Relaxed structures from a DFT study of Ag on C's site in C (Fd-3m)

They can include metastable forms and reference structures, such as a clean host or a free molecule. Learned potentials proposed many of the starting structures, and made any amorphous part.

A periodic cell (AgC215, charge -2, net moment 1 μB), relaxed in HSE06:
216
Lattice="0 0 10.6793 0 -10.6793 0 10.6793 0 0" pbc="T T T"
C 4.211 -6.917 0.239
C 1.983 -4.688 0.239
C 0.441 -10.237 0.443
C 4.007 -10.241 0.443
C 7.576 -10.247 0.446
C 2.23 -8.463 0.441
C 9.342 -8.458 0.443
C 0.437 -6.669 0.441
C 7.567 -6.678 0.444
C 9.338 -4.892 0.443
C 7.565 -3.112 0.447
C 2.221 -1.332 0.444
C 5.788 -1.335 0.447
C 9.332 -1.323 0.446
C 5.831 -8.504 0.451
C 5.785 -4.902 0.453
C 0.396 -3.069 0.451
C 3.997 -3.115 0.453
C 6.701 -9.372 1.332
C 10.218 -9.36 1.336
C 3.116 -9.349 1.334
C 4.942 -7.618 1.302
C 8.455 -7.567 1.335
Ag 3.149 -5.751 1.301
C 6.675 -5.788 1.338
C 10.23 -5.783 1.334
C 1.281 -3.957 1.302
C 8.452 -4.003 1.336
C 3.112 -2.224 1.338
C 6.695 -2.205 1.341
C 10.207 -2.198 1.332
C 1.332 -0.445 1.335
C 4.896 -0.447 1.336
C 8.456 -0.444 1.335
C 1.304 -7.595 1.351
C 4.93 -3.97 1.375
C 2.224 -10.237 2.226
C 5.791 -10.24 2.226
C 9.338 -10.24 2.224
C 0.414 -8.485 2.221
C 4.009 -8.463 2.22
C 7.57 -8.46 2.226
C 5.79 -6.675 2.226
C 9.342 -6.675 2.226
C 0.437 -4.891 2.22
C 7.567 -4.894 2.229
C 2.224 -3.11 2.226
C 5.821 -3.078 2.226
C 9.339 -3.109 2.226
C 0.439 -1.33 2.226
C 4.006 -1.332 2.229
C 7.574 -1.325 2.226
C 2.05 -6.85 2.4
C 4.211 -4.688 2.467
C 1.33 -9.355 3.119
C 4.895 -9.347 3.114
C 8.455 -9.346 3.117
C 3.098 -7.595 3.146
C 6.677 -7.564 3.114
C 10.223 -7.569 3.119
C 1.304 -5.801 3.146
C 8.455 -5.785 3.117
C 6.69 -3.999 3.126
C 10.232 -4.004 3.114
C 1.336 -2.223 3.114
C 4.9 -2.209 3.126
C 8.456 -2.221 3.119
C 3.115 -0.445 3.117
C 6.678 -0.443 3.119
C 10.232 -0.445 3.117
C 4.942 -5.752 3.168
C 3.148 -3.957 3.169
C 0.442 -10.238 4.008
C 4.007 -10.237 4.009
C 7.565 -10.233 4.006
C 2.229 -8.485 4.036
C 5.785 -8.453 4.004
C 9.341 -8.457 4.008
C 0.414 -6.67 4.036
C 4.009 -6.669 4.013
C 7.57 -6.675 4.011
C 2.23 -4.891 4.013
C 9.342 -4.893 4.009
C 0.446 -3.115 4.004
C 7.571 -3.111 4.01
C 2.224 -1.33 4.011
C 5.788 -1.328 4.01
C 9.345 -1.334 4.006
C 5.831 -4.9 4.054
C 3.999 -3.069 4.054
C 3.114 -9.36 4.911
C 6.675 -9.344 4.894
C 10.233 -9.345 4.896
C 1.33 -7.569 4.906
C 4.895 -7.563 4.897
C 8.455 -7.567 4.897
C 3.116 -5.783 4.899
C 6.701 -5.781 4.922
C 10.218 -5.786 4.911
C 1.336 -4.004 4.897
C 4.903 -3.996 4.915
C 8.457 -4.002 4.899
C 3.118 -2.198 4.922
C 6.676 -2.223 4.899
C 10.235 -2.224 4.894
C 1.333 -0.445 4.897
C 4.897 -0.442 4.899
C 8.455 -0.445 4.896
C 2.225 -10.24 5.791
C 5.786 -10.234 5.784
C 9.344 -10.235 5.785
C 0.442 -8.457 5.788
C 4.007 -8.458 5.788
C 7.565 -8.456 5.784
C 2.224 -6.675 5.788
C 5.791 -6.675 5.79
C 9.338 -6.674 5.791
C 0.441 -4.893 5.788
C 4.007 -4.892 5.791
C 7.576 -4.896 5.797
C 2.224 -3.109 5.79
C 5.788 -3.111 5.795
C 9.345 -3.113 5.784
C 0.444 -1.334 5.784
C 4.004 -1.323 5.797
C 7.565 -1.334 5.786
C 1.333 -9.346 6.674
C 4.897 -9.349 6.672
C 8.455 -9.346 6.674
C 3.115 -7.567 6.674
C 6.678 -7.568 6.673
C 10.232 -7.567 6.674
C 1.332 -5.785 6.674
C 4.896 -5.786 6.677
C 8.456 -5.784 6.673
C 3.114 -4.003 6.677
C 6.677 -4.003 6.68
C 10.23 -4.002 6.672
C 1.331 -2.221 6.673
C 4.896 -2.222 6.68
C 8.453 -2.224 6.676
C 3.115 -0.444 6.673
C 6.675 -0.446 6.676
C 10.233 -0.445 6.674
C 0.444 -10.233 7.564
C 4.004 -10.247 7.553
C 7.565 -10.236 7.564
C 2.224 -8.46 7.56
C 5.788 -8.46 7.558
C 9.345 -8.456 7.564
C 0.439 -6.675 7.56
C 4.006 -6.678 7.562
C 7.574 -6.675 7.555
C 2.221 -4.894 7.562
C 5.788 -4.896 7.564
C 9.332 -4.896 7.553
C 0.439 -3.111 7.558
C 4.003 -3.112 7.564
C 7.562 -3.115 7.567
C 2.224 -1.325 7.555
C 5.785 -1.337 7.567
C 9.343 -1.334 7.564
C 3.118 -9.372 8.428
C 4.9 -7.576 8.439
C 6.695 -5.791 8.435
C 10.207 -5.781 8.428
C 1.323 -3.999 8.439
C 3.109 -2.205 8.434
C 6.676 -9.348 8.453
C 10.235 -9.344 8.454
C 1.336 -7.564 8.452
C 8.456 -7.568 8.451
C 3.112 -5.788 8.454
C 4.89 -4.01 8.458
C 8.449 -4.003 8.452
C 6.672 -2.228 8.457
C 10.23 -2.223 8.453
C 4.896 -0.45 8.452
C 1.331 -0.443 8.451
C 8.453 -0.446 8.454
C 2.224 -10.24 9.338
C 5.788 -10.244 9.341
C 9.345 -10.234 9.343
C 0.446 -8.453 9.344
C 3.999 -8.504 9.298
C 7.571 -8.46 9.341
C 2.224 -6.675 9.339
C 5.821 -6.676 9.308
C 9.339 -6.675 9.338
C 0.396 -4.9 9.298
C 3.997 -4.902 9.344
C 7.565 -4.896 9.342
C 2.224 -3.078 9.308
C 5.78 -3.12 9.349
C 9.334 -3.111 9.341
C 0.439 -1.329 9.341
C 4.003 -1.335 9.342
C 7.562 -1.337 9.344
C 4.903 -9.365 10.226
C 1.336 -9.347 10.234
C 8.457 -9.349 10.232
C 3.148 -7.618 10.187
C 6.69 -7.576 10.229
C 10.232 -7.563 10.234
C 1.281 -5.752 10.187
C 4.93 -5.825 10.199
C 8.452 -5.786 10.233
C 3.075 -3.97 10.199
C 6.671 -4.01 10.239
C 10.214 -3.996 10.226
C 1.323 -2.209 10.229
C 4.89 -2.228 10.239
C 8.449 -2.222 10.233
C 6.677 -0.45 10.233
C 3.114 -0.447 10.233
C 10.23 -0.442 10.232

A periodic cell (AgC215, charge -1, net moment 2 μB), relaxed in HSE06:
216
Lattice="0 0 10.6793 0 -10.6793 0 10.6793 0 0" pbc="T T T"
C 4.241 -6.911 0.211
C 2.018 -4.688 0.277
C 0.442 -10.236 0.444
C 4.009 -10.24 0.441
C 7.579 -10.249 0.444
C 2.234 -8.461 0.442
C 5.836 -8.506 0.445
C 9.343 -8.459 0.444
C 0.437 -6.671 0.449
C 7.57 -6.679 0.441
C 5.791 -4.904 0.442
C 9.339 -4.892 0.444
C 0.401 -3.071 0.45
C 4.001 -3.107 0.449
C 7.566 -3.112 0.444
C 2.222 -1.33 0.444
C 5.789 -1.334 0.444
C 9.336 -1.326 0.445
C 6.703 -9.373 1.329
C 10.218 -9.361 1.337
C 3.117 -9.348 1.333
C 4.951 -7.621 1.294
C 8.455 -7.567 1.334
Ag 3.149 -5.819 1.298
C 6.678 -5.787 1.333
C 10.228 -5.782 1.337
C 1.284 -3.954 1.319
C 8.453 -4.003 1.335
C 3.113 -2.218 1.337
C 6.691 -2.209 1.337
C 10.211 -2.202 1.334
C 1.333 -0.443 1.335
C 4.897 -0.446 1.334
C 8.457 -0.447 1.334
C 1.298 -7.595 1.357
C 4.925 -3.968 1.357
C 2.224 -10.236 2.226
C 5.791 -10.239 2.223
C 9.337 -10.242 2.225
C 0.411 -8.487 2.226
C 4.008 -8.461 2.216
C 7.569 -8.461 2.223
C 5.791 -6.678 2.216
C 9.34 -6.676 2.227
C 0.431 -4.891 2.228
C 7.566 -4.894 2.226
C 2.221 -3.101 2.228
C 5.817 -3.081 2.226
C 9.338 -3.109 2.227
C 0.439 -1.329 2.227
C 4.006 -1.33 2.227
C 7.572 -1.328 2.225
C 2.02 -6.843 2.43
C 4.173 -4.689 2.43
C 1.329 -9.356 3.121
C 4.894 -9.346 3.112
C 8.453 -9.347 3.117
C 6.676 -7.564 3.112
C 10.219 -7.569 3.124
C 8.453 -5.784 3.117
C 6.686 -3.998 3.121
C 10.228 -4.002 3.117
C 1.333 -2.219 3.117
C 4.9 -2.209 3.124
C 8.454 -2.221 3.118
C 3.114 -0.443 3.117
C 6.677 -0.444 3.117
C 10.231 -0.445 3.118
C 3.093 -7.595 3.151
C 1.285 -5.8 3.165
C 4.925 -5.762 3.151
C 3.13 -3.955 3.165
C 0.441 -10.238 4.009
C 4.006 -10.236 4.007
C 7.564 -10.234 4.005
C 2.224 -8.487 4.038
C 5.784 -8.453 4.001
C 9.338 -8.458 4.009
C 0.402 -6.67 4.048
C 4.001 -6.671 4.013
C 7.566 -6.676 4.007
C 2.222 -4.891 4.018
C 5.817 -4.894 4.039
C 9.338 -4.893 4.011
C 0.443 -3.113 4.006
C 4 -3.072 4.048
C 7.569 -3.111 4.009
C 2.223 -1.329 4.011
C 5.788 -1.329 4.009
C 9.344 -1.334 4.006
C 3.113 -9.361 4.911
C 6.675 -9.344 4.892
C 10.232 -9.346 4.897
C 1.326 -7.569 4.91
C 4.894 -7.564 4.894
C 8.452 -7.567 4.897
C 3.113 -5.782 4.901
C 6.691 -5.783 4.911
C 10.212 -5.786 4.917
C 1.333 -4.002 4.901
C 4.9 -3.996 4.91
C 8.454 -4.002 4.898
C 3.116 -2.202 4.917
C 6.676 -2.223 4.897
C 10.233 -2.224 4.896
C 1.332 -0.445 4.898
C 4.897 -0.443 4.897
C 8.454 -0.445 4.895
C 2.225 -10.242 5.792
C 5.787 -10.235 5.782
C 9.344 -10.235 5.785
C 0.441 -8.458 5.791
C 4.006 -8.459 5.786
C 7.565 -8.456 5.782
C 2.222 -6.676 5.79
C 5.789 -6.676 5.786
C 9.336 -6.674 5.793
C 0.439 -4.893 5.791
C 4.006 -4.892 5.79
C 7.572 -4.895 5.792
C 2.223 -3.109 5.791
C 5.788 -3.111 5.791
C 9.344 -3.113 5.785
C 0.443 -1.334 5.785
C 4.004 -1.326 5.793
C 7.565 -1.334 5.785
C 1.333 -9.347 6.676
C 4.898 -9.35 6.669
C 8.456 -9.346 6.674
C 3.116 -7.567 6.674
C 6.68 -7.568 6.669
C 10.232 -7.567 6.677
C 1.333 -5.784 6.676
C 4.897 -5.785 6.674
C 8.457 -5.786 6.672
C 3.114 -4.003 6.676
C 6.677 -4.003 6.676
C 10.231 -4.002 6.675
C 1.332 -2.221 6.675
C 4.897 -2.223 6.677
C 8.454 -2.224 6.675
C 3.116 -0.447 6.672
C 6.676 -0.446 6.674
C 10.234 -0.445 6.675
C 0.445 -10.234 7.565
C 4.006 -10.248 7.55
C 7.567 -10.237 7.562
C 2.226 -8.461 7.56
C 5.791 -8.461 7.554
C 9.347 -8.456 7.564
C 0.443 -6.676 7.563
C 4.009 -6.679 7.559
C 7.579 -6.675 7.55
C 2.224 -4.894 7.563
C 5.791 -4.896 7.56
C 9.337 -4.895 7.557
C 0.441 -3.111 7.56
C 4.006 -3.112 7.563
C 7.564 -3.115 7.565
C 2.225 -1.328 7.557
C 5.787 -1.338 7.564
C 9.344 -1.334 7.564
C 3.121 -9.373 8.426
C 4.906 -7.576 8.433
C 8.46 -7.568 8.449
C 6.703 -5.791 8.426
C 10.218 -5.783 8.438
C 1.328 -3.998 8.443
C 3.113 -2.209 8.438
C 4.898 -0.451 8.449
C 6.679 -9.349 8.45
C 10.237 -9.344 8.455
C 1.338 -7.564 8.454
C 3.117 -5.787 8.451
C 4.894 -4.008 8.454
C 8.453 -4.003 8.452
C 6.674 -2.227 8.455
C 10.232 -2.223 8.453
C 1.333 -0.444 8.452
C 8.455 -0.446 8.453
C 2.226 -10.239 9.338
C 5.791 -10.245 9.338
C 9.347 -10.235 9.343
C 0.449 -8.453 9.346
C 4.005 -8.505 9.294
C 7.575 -8.461 9.338
C 2.234 -6.677 9.339
C 5.835 -6.675 9.294
C 9.343 -6.676 9.34
C 0.411 -4.894 9.312
C 4.007 -4.904 9.339
C 7.569 -4.896 9.338
C 2.224 -3.081 9.312
C 5.783 -3.119 9.346
C 9.338 -3.111 9.341
C 0.441 -1.328 9.341
C 4.006 -1.334 9.34
C 7.565 -1.338 9.343
C 4.907 -9.366 10.223
C 1.338 -9.345 10.235
C 8.46 -9.35 10.231
C 3.156 -7.621 10.179
C 6.696 -7.576 10.223
C 10.235 -7.564 10.235
C 1.298 -5.762 10.204
C 4.95 -5.826 10.179
C 8.455 -5.785 10.232
C 3.092 -3.968 10.204
C 6.675 -4.008 10.235
C 10.219 -3.996 10.23
C 1.326 -2.209 10.23
C 4.894 -2.225 10.235
C 8.452 -2.223 10.232
C 6.68 -0.451 10.231
C 3.116 -0.446 10.232
C 10.232 -0.443 10.232

A periodic cell (AgC215, net moment 3 μB), relaxed in HSE06:
216
Lattice="0 0 10.6793 0 -10.6793 0 10.6793 0 0" pbc="T T T"
C 4.21 -6.88 0.239
C 2.019 -4.689 0.239
C 0.44 -10.238 0.444
C 4.007 -10.239 0.442
C 7.573 -10.243 0.444
C 2.227 -8.466 0.447
C 5.824 -8.494 0.442
C 9.341 -8.459 0.444
C 0.434 -6.673 0.447
C 7.57 -6.677 0.442
C 5.796 -4.897 0.447
C 9.34 -4.892 0.442
C 0.406 -3.075 0.442
C 4.003 -3.104 0.447
C 7.568 -3.11 0.444
C 2.222 -1.33 0.442
C 5.789 -1.332 0.444
C 9.336 -1.326 0.444
C 3.115 -9.352 1.335
C 6.694 -9.364 1.333
C 10.215 -9.364 1.337
C 4.939 -7.608 1.315
C 8.455 -7.567 1.335
Ag 3.115 -5.785 1.335
C 6.682 -5.785 1.335
C 10.227 -5.785 1.335
C 1.291 -3.961 1.315
C 8.455 -4.002 1.335
C 3.115 -2.218 1.335
C 6.694 -2.205 1.337
C 10.215 -2.205 1.333
C 1.332 -0.445 1.335
C 4.898 -0.445 1.335
C 8.455 -0.445 1.335
C 1.291 -7.608 1.355
C 4.939 -3.961 1.355
C 2.222 -10.239 2.227
C 5.789 -10.238 2.225
C 9.336 -10.243 2.225
C 0.406 -8.494 2.227
C 4.003 -8.466 2.223
C 7.568 -8.459 2.225
C 5.796 -6.673 2.223
C 9.34 -6.677 2.227
C 0.434 -4.897 2.223
C 7.57 -4.892 2.227
C 2.227 -3.104 2.223
C 5.824 -3.075 2.227
C 9.341 -3.11 2.225
C 0.44 -1.332 2.225
C 4.007 -1.33 2.227
C 7.573 -1.326 2.225
C 2.019 -6.88 2.43
C 4.21 -4.689 2.43
C 1.327 -9.361 3.123
C 4.895 -9.347 3.115
C 8.452 -9.348 3.118
C 6.677 -7.565 3.115
C 10.218 -7.573 3.123
C 8.455 -5.785 3.117
C 6.692 -3.996 3.123
C 10.232 -4.004 3.115
C 1.334 -2.222 3.115
C 4.903 -2.208 3.123
C 8.457 -2.221 3.118
C 3.115 -0.445 3.117
C 6.678 -0.443 3.118
C 10.231 -0.447 3.118
C 3.095 -7.608 3.159
C 1.291 -5.805 3.158
C 4.939 -5.765 3.159
C 3.135 -3.961 3.158
C 0.44 -10.242 4.01
C 4.005 -10.238 4.009
C 7.564 -10.234 4.006
C 2.222 -8.494 4.044
C 5.784 -8.454 4.004
C 9.337 -8.46 4.01
C 0.406 -6.677 4.044
C 4.003 -6.673 4.016
C 7.568 -6.675 4.009
C 2.227 -4.897 4.016
C 5.824 -4.892 4.044
C 9.341 -4.894 4.009
C 0.446 -3.115 4.004
C 4.007 -3.075 4.044
C 7.572 -3.11 4.01
C 2.224 -1.332 4.009
C 5.79 -1.327 4.01
C 9.345 -1.335 4.006
C 3.113 -9.364 4.914
C 6.675 -9.344 4.895
C 10.232 -9.347 4.898
C 1.327 -7.573 4.911
C 4.895 -7.565 4.897
C 8.452 -7.567 4.898
C 3.115 -5.785 4.902
C 6.694 -5.783 4.914
C 10.215 -5.787 4.914
C 1.334 -4.004 4.897
C 4.903 -3.996 4.911
C 8.457 -4.002 4.898
C 3.117 -2.205 4.914
C 6.678 -2.222 4.898
C 10.234 -2.225 4.895
C 1.332 -0.447 4.898
C 4.898 -0.443 4.898
C 8.455 -0.445 4.896
C 2.224 -10.243 5.793
C 5.786 -10.234 5.784
C 9.343 -10.236 5.786
C 0.44 -8.46 5.792
C 4.005 -8.459 5.788
C 7.564 -8.456 5.784
C 2.222 -6.677 5.79
C 5.789 -6.675 5.788
C 9.336 -6.675 5.793
C 0.44 -4.894 5.788
C 4.007 -4.892 5.79
C 7.573 -4.894 5.793
C 2.224 -3.11 5.788
C 5.79 -3.11 5.792
C 9.345 -3.113 5.784
C 0.443 -1.335 5.784
C 4.005 -1.326 5.793
C 7.566 -1.334 5.786
C 1.332 -9.348 6.677
C 4.898 -9.348 6.672
C 8.455 -9.346 6.674
C 3.115 -7.567 6.675
C 6.678 -7.567 6.672
C 10.231 -7.567 6.677
C 1.332 -5.785 6.674
C 4.898 -5.785 6.674
C 8.455 -5.785 6.674
C 3.115 -4.002 6.674
C 6.678 -4.002 6.677
C 10.231 -4.002 6.672
C 1.332 -2.221 6.672
C 4.898 -2.221 6.677
C 8.455 -2.224 6.674
C 3.115 -0.445 6.674
C 6.676 -0.445 6.674
C 10.233 -0.445 6.675
C 0.443 -10.234 7.565
C 4.005 -10.243 7.556
C 7.566 -10.236 7.563
C 2.224 -8.459 7.561
C 5.79 -8.46 7.557
C 9.345 -8.456 7.565
C 0.44 -6.675 7.561
C 4.007 -6.677 7.559
C 7.573 -6.675 7.556
C 2.222 -4.892 7.559
C 5.789 -4.894 7.561
C 9.336 -4.894 7.556
C 0.44 -3.11 7.557
C 4.005 -3.11 7.561
C 7.564 -3.113 7.565
C 2.224 -1.326 7.556
C 5.786 -1.335 7.565
C 9.343 -1.334 7.563
C 3.117 -9.364 8.435
C 4.903 -7.573 8.438
C 3.115 -5.785 8.447
C 6.694 -5.787 8.435
C 10.215 -5.783 8.435
C 1.327 -3.996 8.438
C 3.113 -2.205 8.435
C 6.678 -9.347 8.451
C 10.234 -9.344 8.454
C 1.334 -7.565 8.452
C 8.457 -7.567 8.451
C 4.895 -4.004 8.452
C 8.452 -4.002 8.451
C 6.675 -2.225 8.454
C 10.232 -2.222 8.451
C 1.332 -0.443 8.451
C 4.898 -0.447 8.451
C 8.455 -0.445 8.453
C 2.224 -10.238 9.34
C 5.79 -10.242 9.339
C 9.345 -10.234 9.343
C 0.446 -8.454 9.345
C 4.007 -8.494 9.305
C 7.572 -8.46 9.339
C 2.227 -6.673 9.333
C 5.824 -6.677 9.305
C 9.341 -6.675 9.34
C 0.406 -4.892 9.305
C 4.003 -4.897 9.333
C 7.568 -4.894 9.34
C 2.222 -3.075 9.305
C 5.784 -3.115 9.345
C 9.337 -3.11 9.339
C 0.44 -1.327 9.339
C 4.005 -1.332 9.34
C 7.564 -1.335 9.343
C 4.903 -9.361 10.226
C 1.334 -9.347 10.234
C 8.457 -9.348 10.231
C 3.135 -7.608 10.191
C 6.692 -7.573 10.226
C 10.232 -7.565 10.234
C 1.291 -5.765 10.19
C 4.939 -5.805 10.19
C 8.455 -5.785 10.232
C 3.095 -3.961 10.19
C 6.677 -4.004 10.234
C 10.218 -3.996 10.226
C 1.327 -2.208 10.226
C 4.895 -2.222 10.234
C 8.452 -2.221 10.231
C 3.115 -0.445 10.232
C 6.678 -0.447 10.231
C 10.231 -0.443 10.231

A periodic cell (AgC215, charge +1, net moment 2 μB), relaxed in HSE06:
216
Lattice="0 0 10.6793 0 -10.6793 0 10.6793 0 0" pbc="T T T"
C 2.021 -4.69 0.199
C 4.161 -6.831 0.289
C 0.439 -10.24 0.444
C 4.006 -10.239 0.444
C 7.568 -10.238 0.444
C 5.811 -8.481 0.439
C 9.339 -8.46 0.445
C 0.431 -6.675 0.445
C 7.569 -6.676 0.444
C 9.339 -4.892 0.441
C 0.41 -3.079 0.432
C 4.005 -3.101 0.445
C 7.57 -3.108 0.444
C 2.222 -1.33 0.441
C 5.79 -1.329 0.445
C 9.336 -1.327 0.443
C 2.221 -8.471 0.45
C 5.801 -4.89 0.45
C 3.113 -9.354 1.337
C 6.685 -9.355 1.337
C 10.212 -9.367 1.336
C 4.919 -7.589 1.333
C 8.453 -7.568 1.335
C 6.685 -5.783 1.337
C 10.226 -5.787 1.332
C 1.299 -3.969 1.312
C 8.456 -4.002 1.334
C 3.118 -2.217 1.332
C 6.697 -2.203 1.336
C 10.219 -2.209 1.332
C 1.332 -0.447 1.334
C 4.898 -0.444 1.335
C 8.453 -0.443 1.335
C 1.285 -7.621 1.352
Ag 3.064 -5.734 1.386
C 4.951 -3.955 1.352
C 2.221 -10.243 2.228
C 5.788 -10.237 2.227
C 9.335 -10.245 2.226
C 0.4 -8.502 2.23
C 3.999 -8.471 2.229
C 7.567 -8.458 2.227
C 5.801 -6.669 2.229
C 9.339 -6.679 2.227
C 0.435 -4.902 2.218
C 7.573 -4.891 2.228
C 2.232 -3.105 2.218
C 5.832 -3.07 2.23
C 9.344 -3.112 2.224
C 0.442 -1.334 2.224
C 4.009 -1.33 2.227
C 7.575 -1.325 2.226
C 2.021 -6.92 2.429
C 4.25 -4.69 2.429
C 1.325 -9.367 3.125
C 4.896 -9.349 3.118
C 8.451 -9.349 3.118
C 6.679 -7.566 3.118
C 10.216 -7.578 3.123
C 8.456 -5.785 3.118
C 6.697 -3.994 3.125
C 10.235 -4.006 3.113
C 1.336 -2.225 3.113
C 4.908 -2.207 3.123
C 8.46 -2.221 3.117
C 10.231 -0.45 3.117
C 3.116 -0.447 3.118
C 6.679 -0.442 3.118
C 3.098 -7.621 3.165
C 1.299 -5.808 3.151
C 4.951 -5.768 3.165
C 3.138 -3.969 3.151
C 0.439 -10.246 4.011
C 4.005 -10.24 4.011
C 7.564 -10.234 4.008
C 2.22 -8.502 4.05
C 5.785 -8.455 4.007
C 9.336 -8.462 4.011
C 0.41 -6.688 4.04
C 4.005 -6.675 4.019
C 7.57 -6.675 4.011
C 2.232 -4.902 4.014
C 5.832 -4.889 4.05
C 9.344 -4.896 4.008
C 0.448 -3.118 4.002
C 4.018 -3.079 4.04
C 7.576 -3.109 4.011
C 2.226 -1.334 4.008
C 5.792 -1.326 4.011
C 9.346 -1.336 4.006
C 3.114 -9.367 4.917
C 6.675 -9.345 4.897
C 10.231 -9.35 4.898
C 1.327 -7.578 4.913
C 4.897 -7.567 4.9
C 8.452 -7.568 4.9
C 3.118 -5.787 4.903
C 6.697 -5.784 4.917
C 10.219 -5.788 4.91
C 1.336 -4.006 4.894
C 4.908 -3.997 4.913
C 8.46 -4.002 4.898
C 3.118 -2.209 4.91
C 6.68 -2.221 4.898
C 10.236 -2.226 4.893
C 1.333 -0.45 4.898
C 4.899 -0.443 4.9
C 8.455 -0.445 4.896
C 2.224 -10.245 5.795
C 5.786 -10.233 5.787
C 9.343 -10.236 5.787
C 0.439 -8.462 5.793
C 4.005 -8.46 5.79
C 7.563 -8.456 5.787
C 2.223 -6.679 5.79
C 5.79 -6.675 5.79
C 9.336 -6.677 5.793
C 0.442 -4.896 5.785
C 4.009 -4.892 5.79
C 7.575 -4.894 5.795
C 2.226 -3.112 5.785
C 5.792 -3.108 5.793
C 9.346 -3.113 5.783
C 0.444 -1.336 5.783
C 4.007 -1.327 5.793
C 7.567 -1.333 5.787
C 1.332 -9.349 6.678
C 4.897 -9.346 6.676
C 8.453 -9.346 6.676
C 3.114 -7.568 6.676
C 6.676 -7.567 6.676
C 10.23 -7.568 6.677
C 1.332 -5.785 6.673
C 4.898 -5.784 6.676
C 8.453 -5.784 6.676
C 3.116 -4.002 6.673
C 6.679 -4.001 6.678
C 10.231 -4.002 6.669
C 1.333 -2.221 6.669
C 4.899 -2.22 6.677
C 8.455 -2.223 6.674
C 3.114 -0.443 6.676
C 6.676 -0.444 6.676
C 10.233 -0.445 6.674
C 0.442 -10.234 7.565
C 4.006 -10.238 7.561
C 7.565 -10.235 7.564
C 2.223 -8.458 7.562
C 5.788 -8.458 7.561
C 9.343 -8.456 7.566
C 0.439 -6.675 7.559
C 4.006 -6.676 7.56
C 7.568 -6.675 7.561
C 2.221 -4.891 7.556
C 5.788 -4.893 7.562
C 9.335 -4.894 7.554
C 0.439 -3.109 7.553
C 4.005 -3.108 7.559
C 7.564 -3.112 7.565
C 2.224 -1.325 7.554
C 5.786 -1.333 7.566
C 9.343 -1.333 7.563
C 3.113 -9.355 8.444
C 1.331 -7.566 8.45
C 4.899 -7.569 8.444
C 3.113 -5.783 8.444
C 6.685 -5.783 8.444
C 10.212 -5.784 8.432
C 1.325 -3.994 8.432
C 4.896 -4.001 8.45
C 8.451 -4.001 8.45
C 3.114 -2.203 8.432
C 10.231 -2.221 8.449
C 1.332 -0.442 8.45
C 6.676 -9.345 8.453
C 10.232 -9.345 8.454
C 8.453 -7.567 8.453
C 6.675 -2.223 8.454
C 4.897 -0.444 8.453
C 8.453 -0.444 8.453
C 2.223 -10.237 9.341
C 5.788 -10.238 9.341
C 9.343 -10.233 9.343
C 0.443 -8.455 9.344
C 4.01 -8.481 9.318
C 7.568 -8.458 9.341
C 2.221 -6.669 9.328
C 5.811 -6.68 9.318
C 9.339 -6.675 9.339
C 0.4 -4.889 9.297
C 3.999 -4.89 9.328
C 7.567 -4.893 9.341
C 2.22 -3.07 9.297
C 5.785 -3.113 9.344
C 9.336 -3.108 9.337
C 0.439 -1.326 9.337
C 4.005 -1.329 9.339
C 7.563 -1.333 9.343
C 4.899 -9.355 10.23
C 1.331 -9.349 10.233
C 8.453 -9.346 10.232
C 3.117 -7.589 10.21
C 6.685 -7.569 10.23
C 10.229 -7.567 10.232
C 1.285 -5.768 10.178
C 4.919 -5.787 10.21
C 8.453 -5.784 10.231
C 3.098 -3.955 10.178
C 6.679 -4.001 10.233
C 10.216 -3.997 10.221
C 1.327 -2.207 10.221
C 4.897 -2.22 10.232
C 8.452 -2.22 10.231
C 3.114 -0.444 10.231
C 6.676 -0.444 10.232
C 10.23 -0.443 10.231
